At the HSE level, N on O's site in bixbyite In2O3 in Ia-3 (net spin 2 μB at charge +3 and 1 μB at charge +2) (remark: such values missed their lab check) shows a Franck–Condon energy EFC in final charge state +3, from the ground-state geometry of initial charge state +2 of 1.28 eV, a Huang–Rhys factor S for relaxation in charge state +3 from the geometry of charge state +2 of 43, an energy of the effective phonon mode at charge +3, 1D configuration coordinate for the +3/+2 transition of 26 meV and an energy of the effective phonon mode at charge +2, 1D configuration coordinate for the +3/+2 transition of 28 meV.

At the HSE06 on r²SCAN geometries level, a Ga atom (bonded to 4 O; to 5 O without the defect; 3.02 Å from the defect) at interstitial H (charge -1; as H on metal; nearest metals Ga at 1.6 Å, Ga at 1.6 Å, Ga at 2.9 Å, Ga at 3.0 Å and Ga at 3.3 Å) in amorphous Ga-Zn-O with Ga:Zn = 5:1 (remark: such values missed their lab check; a learned potential made the glass; usually not the lowest form at this charge) shows a ⁷¹Ga QCC (C_Q) of -14.8 MHz.

At the r²SCAN + T-matrix and Boltzmann transport level, Ni on Si's site in 4H-SiC in P63mc (4H polytype, hexagonal (h) Si site, charge -2, 2 unpaired electrons, no free-carrier scattering, 1e20 defects/cm³, averaged over directions) (remark: this method missed its lab check on dopants that give free carriers; the defect's scattering is probably a little low; leaves out scattering by the defect's spin or reorientation) shows a κL reduction at 300 K of 59 % and an additional thermal resistivity at 300 K of 3.4 m K/kW.

At the LAK on r²SCAN geometries level, an O atom (bonded to 1 In and 3 Zn at 1.92 to 2.13 Å) in amorphous In-Ga-Zn oxide (In:Ga:Zn = 2:1:3) (defect-free, quenched sample 3) (remark: such values missed their lab check; a learned potential made the glass) shows a C_Q(¹⁷O) of -1.50 MHz.

At the RPBE level, C at the coincidence boundary between Cu (111) and Mo (110) (area per solute 1.11 nm², surface cell ratio 10:8, relative rotation 5.3°, residual Mo strain 0.3% / -1.7%) (remark: the same calculation in r2SCAN missed its lab check; an idealized interface, with no sites tried inside the Mo; the conductor would break within itself first) shows an effect of solute on work of separation, per solute atom, Rice-Wang (positive = cohesion-enhancing, negative = embrittling), Mo-side fracture surface carrying the solute of -0.93 eV.

According to rev-vdW-DF2 on r²SCAN+rVV10 geometries, the reaction Se-Se + HF → Se-F + H-Se of one molecule with one Se-Se bond in amorphous As2Se3 (at one 2.35 Å bond picked for a low transition state, for a low product and as typical, with the attacked Se bonded to 1 Se and 1 As, and the leaving Se to 1 Se and 1 As at an angle of 101° to the bond) (remark: not checked against measurements; a learned potential made the glass) has a pre-reaction complex (PRC) formation energy from the free gas molecule and the empty glass host of -0.25 eV.

At the binary-encounter-Bethe (BEB) theory on G0W0 levels//ωB97X-D3(BJ) level, gaseous TiF4(AsH3) (name: (arsine)tetrafluorotitanium) (remark: not checked against measurements) shows a total cross section for ionization by electron impact at 100 eV of 12.4 Å², a total cross section for ionization by electron impact at 200 eV of 10.8 Å², a total cross section for ionization by electron impact at 500 eV of 6.89 Å² and a total cross section for ionization by electron impact at 1000 eV of 4.32 Å².

At the r²SCAN with HSE06 band edges level, Nb-site Mn in trigonal lithium niobate (remark: this method missed its lab check) shows a highest stable defect charge state of 2 e and a q_min (lowest stable charge state) of -3 e.